DFT results

Sc2InAl3N6 (P31m), C substituting for N (next to 3 Al and 1 In), 1 in 18 by DFT (PBEsol) → unit-cell edge length a 5.729 Å, unit-cell parameter c 5.317 Å, mean dopant–neighbour distance over the 4 closest atoms 2.085 Å, relative change in volume per atom 0.853 %
Mg6SnZnO8 (C2/m) by MACE-MPA-0 (machine-learned potential) → ΔE_f -2.31 eV per atom
ZrSnSr2O6 (I4/m) by DFT (PBEsol) → average volume per atom 13.5 Å3/atom
PbCdTe2 (R-3m), (11-20) surface, 8.8 Å film by DFT (PBE) → EA 4.04 eV